Simulation summary

Within HSE06, UBa2Li3Se6 (#12) is found to have a theoretical direct gap E<sub>g</sub>^dir of 2.18 eV.

Within r²SCAN, Y<sub>3</sub>V<sub>2</sub>N<sub>6</sub> (I4/mmm, no. 139) is found to have an average Bader charge of Y of 2.04 e, an average Bader charge of V of 1.88 e and an average Bader charge of N of -1.65 e.

Within r²SCAN, K<sub>3</sub>Mg<sub>2</sub>AsO<sub>6</sub> (C2/m, no. 12) is found to have a density-of-states mass of conduction electrons of 0.47 m₀, a CB effective density of states at 300 K of 8e+18 cm^-3, an E<sub>CB2</sub> − E<sub>CB1</sub> of 2.34 eV, a m<sub>h</sub> of 3.5 m₀, a valence band DOS mass of 4.6 m₀ and an effective valence band density of states (300 K) of 2.4e+20 cm^-3.

Within HSE06, Na<sub>2</sub>Tl<sub>3</sub>GaBr<sub>6</sub> (C2/m, no. 12) is found to have a theoretical energy band gap of 2.6 eV.

Rb<sub>5</sub>TlF<sub>6</sub> (C2/m, no. 12) was studied in r²SCAN, where its NN Tl–F separation equals 2.79 Å and its NN Rb–F separation equals 2.80 Å.

Within r²SCAN, ScPt<sub>2</sub>In (Cmcm, no. 63) is found to have a L* (CIELAB colour) of 75, a CIE a* of 3, a CIELAB yellow-blue coordinate b* of 6 and a chroma (C*<sub>ab</sub>) of 6.

palladium (R-3m, no. 166) was studied in r²SCAN, where its average Bader charge of Pd equals 0.00 e.

Within r2SCAN+rVV10, K<sub>7</sub>O<sub>2</sub>ICl<sub>2</sub> (I4/mmm, no. 139) is found to have a Cl 3p electron count per atom (filled states) of 5.8 and a centroid of the occupied Cl 3p PDOS (E<sub>VBM</sub> = 0) of -4.41 eV.

W<sub>3</sub>Si<sub>4</sub> (I4/mmm, no. 139) was studied in r²SCAN, where its stiffness coefficient c<sub>11</sub> equals 415 GPa, its stiffness coefficient c<sub>12</sub> equals 159 GPa, its stiffness coefficient c<sub>13</sub> equals 144 GPa, its stiffness coefficient c<sub>33</sub> equals 509 GPa, its stiffness coefficient c<sub>44</sub> equals 229 GPa and its stiffness coefficient c<sub>66</sub> equals 237 GPa.

Within r2SCAN+rVV10, C<sub>4</sub>H<sub>8</sub>N<sub>2</sub>O<sub>5</sub> (P2<sub>1</sub>/c, no. 14) is found to have a mean Bader basin volume V<sub>Bader</sub> of C of 5.7 Å³, a mean Bader basin volume V<sub>Bader</sub> of H of 2.8 Å³, a mean Bader basin volume V<sub>Bader</sub> of O of 17.7 Å³ and a mean Bader basin volume V<sub>Bader</sub> of N of 13.3 Å³.

Pb<sub>2</sub>CoPaS<sub>5</sub> (Cmc2<sub>1</sub>, no. 36) was studied in r²SCAN, where its electric field gradient V<sub>zz</sub> at Co equals -2.42 ×10²¹ V/m², its electric field gradient asymmetry η at the cobalt nucleus equals 0.98, its magnitude of C<sub>Q</sub>(Co) equals 24.5 MHz and its frequency of the uppermost Co NQR line equals 4.72 MHz.

Sc3SbO7 (Cmcm) was studied in r²SCAN, where its NN Sb–O separation equals 1.95 Å and its NN Sc–O separation equals 2.05 Å.